Simulation summary

the reaction Ir(cod)(Cp)* → Ir(Cp)* + cod* on Ir(211) precovered with 1.6 (Cp) per nm² (1.82 nm² cell, cod: 1,5-cyclooctadiene) was studied in harmonic transition-state theory on optB88-vdW//rev-vdW-DF2 (remark: the same calculation in rev-vdW-DF2 missed its lab check on clean surfaces' barriers; the barrier may be far too high, as the path may not begin at the reactant's lowest pose; the path may rise further; any barrier to entering the layer is left out; only an estimate, as no saddle converged; may be too fast, as any rise to the separated fragments isn't counted), where its decadic logarithm of the reactive sticking coefficient at 300 °C in the absence of blocking by the layer equals -1.3.